DFT results

With DFT-HSE06, we obtain for a C interstitial defect (C(i)) in diamond cubic Si (space group Fd-3m) (charge -1, spin 1/2, about Cs symmetry, nucleus: Si with 1 C at 1.76 Å and 2 Si at 2.28 Å, with the most spin) (remark: the isotropic part lacks core polarization) a ²⁹Si HFC A_xx (principal value of smallest magnitude) of -81.8 MHz, a ²⁹Si A-tensor principal component of second-largest magnitude of -82.2 MHz and a ²⁹Si HF tensor principal value A_ii (largest in magnitude) of -208 MHz.